Computed values

tungsten(VI) oxide (WO3) in P-421m, tetragonal, Zn on the W site, site fraction 1/8
functional: HSE
remark: doubtful
calculated widest gap near the Fermi level: 0.970 eV
experimental value: undoped WO3 (P21/c): band gap 2.75 eV

Sc3PdNi2 in P4/mmm, tetragonal, (1 1 0) surface plane, thickness t = 8.9 Å
functional: GGA-PBEsol
density of states within about 0.2 eV of the Fermi level: 0.666 states/eV per atom